DFT results

1. CoF₂/CoSi₂(111) (Si-terminated): rev-vdW-DF2 (remark: some starts fell apart, so it may be short-lived) change in zero-point energy upon adsorption 0.02 eV, net QTAIM charge on the adsorbate -1.19 e, adsorption-induced work function shift Δφ for a surface area of 1.12 nm² per adsorbate -0.28 eV, harmonic ν_max of the adsorbate 443 cm^-1
2. InAl₇N₈ in Cm, Br dopant on a N site (Br_N), alloy with ordered site occupancy, 2a crystallographic site with 4 adjacent aluminum atoms, 1.94 Å away on average: DD-RSH-CAM shortest Br–Al separation, defect charge +2 2.43 Å, off-center displacement of Br (charge state +2) 0.12 Å, shortest Br–Al separation, defect charge 0 2.41 Å, off-center displacement of Br (charge state 0) 0.11 Å
3. a-HfO₂/a-In₃GaZn₂O₈ interface with a nearby oxygen vacancy, 0.5 Å into the amorphous In3GaZn2O8 from interface 2, total charge 0, reaction: the O vacancy + H2 → 2 H on its cations: HSE06 (remark: one path at one site in one model; may include a change elsewhere in the stack; not checked against measurements) reverse activation energy 1.18 eV
4. antipolar orthorhombic (Pbca) Hf0.5Zr0.5O2 with Al on 6.25% of the cation sites and compensating vacancies on 1.56% of the O sites, clamped to the polar phase's (111) plane at +3% biaxial strain, in its own lowest orientation, one quasi-random Hf15Zr15Al2O63 cell: r2SCAN (remark: not checked against measurements) E − E(monoclinic film) 51.7 meV per formula unit